DFT results

TPSS run on W2MoO9 in Cmmm (remark: doubtful: it includes the strain energy of another functional's geometry) finished: energy of formation = -1.97 eV per atom
PBE+U run on AlB6Co3O15 in R3, #146 finished: energy of formation = -2.41 eV per atom